At the PBEsol ΔSCF on r2SCAN+rVV10 geometries level, a C atom (in C4H12NSi; bonded to 2 H, N and C; one of 2 alike) of reacted SiH2(NEt2)2 (split into C4H12NSi (on O) and C4H10N (on Si)) on dehydrated amorphous SiO₂ with strained, exposed Si sites and 1.4 free OH/nm² (at a coverage of 0.69/nm²) (remark: not checked against measurements; one small patch, and a learned potential made the glass; the surface is metastable, as it has a lower form; other products may be lower) shows a core-level C 1s binding-energy shift (relative to C bonded to 2 H, N and C in gaseous SiH2(NEt2)2) of 0.22 eV.
According to r2SCAN on HSE06 geometries, a nitrogen-on-aluminum antisite in wurtzite aluminum nitride (charge -2, spin 1, about Cs symmetry, nucleus: Al with 4 N at 1.86 to 1.93 Å, 2.41 Å from the atom with the most spin, mean of 2 alike) (remark: the isotropic part lacks core polarization) has an a_iso(²⁷Al) of 27.2 MHz and a b(²⁷Al) = (A∥ − A_iso)/2 of 2.25 MHz.
According to r2SCAN+rVV10, α-PbO₂-structured TiO₂ with 5 Ge replacing Ti for every 8 formula units (quasi-random site occupation (one cell), zero-stress geometry) (remark: this method missed its lab check; these methods wrongly put other TiO2 phases below rutile; the α-PbO2-type cell's phonons weren't tested) has a total energy referenced to the rutile polymorph of 17.1 meV per formula unit.
According to transition-state theory with Eckart tunneling on ωB97M-V//ωB97X-D3(BJ), the protonolysis reaction NbI₅(g) + HCl(g) → NbClI₄(g) + HI(g) (remark: this method missed its lab check on rates) has a common logarithm of the limiting high-pressure reaction probability per collision at 100 °C of -7.8, a common logarithm of the limiting high-pressure reaction probability per collision at 200 °C of -7.0, a common logarithm of the limiting high-pressure reaction probability per collision at 300 °C of -6.5 and a common logarithm of the limiting high-pressure reaction probability per collision at 400 °C of -6.1.
According to r2SCAN, an O atom (bonded to 2 In and 1 Ga; to 2 In, 1 Ga and 1 Zn without the defect; 2.38 Å from the defect) at an O vacancy holding one H (charge +1; as H on metal; the missing O was bonded to 3 In and 1 Zn; nearest metals Zn at 1.8 Å, In at 2.1 Å, In at 2.4 Å, In at 2.5 Å and Ga at 3.6 Å) in amorphous InGaZnO₄ (remark: such values missed their lab check; a learned potential made the glass) has a ¹⁷O C_Q of 4.31 MHz and an electric field gradient asymmetry parameter of 0.31.
According to PBEsol on HSE06 geometries, the complex formed by a substitutional carbon atom and a substitutional nitrogen atom in diamond cubic silicon (space group Fd-3m) (0 charge state, S = 1/2, near-C3v symmetry) (remark: sensitive to the k-mesh) has an integrated spin density summed over all C sites of 0.17 electrons, an integrated spin density summed over all N sites of 0.01 electrons and an integrated spin density summed over all Si sites of 0.81 electrons.
At the r2SCAN-D4/SMD//B3LYP-D4 level, the aqueous oxidation of the Ge-H bond of Ge(GeH3)2F-H (a cluster model of germanium) by HO2⁻ (3 further explicit waters, etchant at 1 mol/L, multistep oxidation) (remark: this method missed its lab check; the change with temperature is unreliable; ωB97M-V's barriers for Ge and SiGe are far above those from measured etch rates) shows a per-bond log10 TST rate (rate in s⁻¹) for 1 M etchant at T = 80 °C of 2.6.
According to transition-state theory on ωB97M-V//r2SCAN+rVV10, H2 adsorbed on amorphous HfO₂ slab (OH density 6.7 nm⁻²) after MoOCl₄ → MoOCl₃(ads) + Cl(ads) (A = 1.19 nm², P = 10 Pa) (remark: not checked against measurements; one patch of a glass that a learned potential made; the precursor's own reaction is doubtful; the reference surface relaxed to a lower form) has a common logarithm of the fraction of sites occupied by the intact molecule at equilibrium at 250 °C, disregarding reactions of -6.6.
According to r2SCAN, a Zn atom (neighbours O at 1.95, 2.02, 2.13 and 2.32 Å; H at 1.62 Å; nearest metal Ga at 2.76 Å; 1.62 Å from the defect) at an O vacancy holding one H (charge -1; as H on metal; the missing O was bonded to 2 Ga and 1 Zn; nearest metals Ga at 1.8 Å, Zn at 2.0 Å, Ga at 2.4 Å, Zn at 2.5 Å and Zn at 3.1 Å) in amorphous In-Ga-Zn oxide (In:Ga:Zn = 1:3:6) (remark: not checked against measurements; a learned potential made the glass; it may ionize in a larger cell; metals trap two of the electrons, and in HSE06 such forms are almost never as stable as charge +1; without the cell's charged background, about 0.2 eV higher per unit of positive charge; with the core hole its sign may differ) has an initial-state Zn 1s core-level binding energy shift relative to the Zn average in the defect-free film of 0.30 eV and a Zn 1s binding energy shift in the initial-state approximation, relative to the same atom without the defect of 0.20 eV.
According to PBE0-D3(BJ)//ωB97X-D3(BJ), the gas-phase dissociative electron attachment e⁻ + PdH(acac) → PdH⁻ + acac (acac: acetylacetonato) (remark: not checked against measurements) has a thermodynamic threshold (T = 0 K) of 1.34 eV.
At the RPBE//rev-vdW-DF2 level, TiF₄* → TiF₃* + F* on Si-terminated C54-TiSi₂(111) (8.8 preadsorbed Si/nm²) (cell cross-section 1.36 nm^2) (remark: this method puts whole depositions too far uphill) shows a reaction energy for separately adsorbed reactants and products of 0.20 eV.
At the ωB97M-V/SMD//B3LYP-D4 level, the first intermediate in the aqueous cleavage of the Hf-O bond of Hf(OH)3-OSi(OH)3 (a cluster model of a silicate of Hf) by H3PO4 (3 further explicit waters, etchant at 1 mol/L, a path on which the metal first binds the new group; at this point: with the bond whole and a new group other than water on the metal) shows a Wiberg bond index of the Hf–O bond to the leaving group of 0.84, an IAO charge on the central Hf atom of 1.76 e and an IAO partial charge of the leaving oxygen atom of -0.93 e.
According to LAK on r2SCAN geometries, InAs (F-43m) with Si replacing 3.7% of the As atoms (6.6×10²⁰ cm⁻³) (ordered neutral dopants, r2SCAN+rVV10 lattice parameters of the pristine host, spin-orbit coupling neglected) (remark: not checked against measurements) has a Fermi level position below the valence band maximum of 0.193 eV and an energy difference between the conduction band edge and the Fermi level (Ec − EF) of 0.759 eV.
At the r2SCAN+rVV10 level, one Zr atom on free-standing graphene with a 21.8° tilt boundary of pentagons and heptagons (at the transition state for passing through) (remark: the spin state depends on the k-mesh) shows a Hirshfeld spin population of Zr, N↑ − N↓ of 0.04 μ_B and a N↑ − N↓ of 1.05 μ_B.
At the r2SCAN level, an O atom (bonded to 3 In and 1 Zn; 3.34 Å from the defect) at an O vacancy (charge +2; the missing O was bonded to 1 In and 2 Ga; nearest metals Ga at 2.2 Å, In at 2.3 Å, Ga at 2.4 Å, Ga at 3.4 Å and Zn at 3.5 Å) in amorphous indium gallium zinc oxide with an atomic ratio of In:Ga:Zn = 2:3:1 (remark: such values missed their lab check; a learned potential made the glass) shows a ¹⁷O C_Q of 1.48 MHz and an electric field gradient asymmetry parameter of 0.54.
At the ωB97X-D3(BJ) level, gaseous MnBr⁺ (sextet, cation of: manganese monobromide) shows a Hirshfeld charge on Mn of 1.01 e, a Hirshfeld charge on Br of -0.01 e, a Hirshfeld atomic spin population of manganese of 4.79 and a Hirshfeld atomic spin population of bromine of 0.21.